First-principles data

At the AM05 level, Pb2Sn2STe3 in Pmmm shows a formation energy of -0.31 eV per atom.

At the PET-OMat-S (machine-learned potential) level, PdNiSn₆ in P1̄, #2 shows a formation energy of -0.13 eV per atom.

According to DFT (r2SCAN), Hf₂ZrSiSe₈ in P4̄2m, #111 has a formation energy of -1.04 eV per atom.

At the DFT (LDA) level, Cd4MgSTe4 in Cm (remark: doubtful: it includes the strain energy of another functional's geometry) shows a formation energy of -0.50 eV per atom.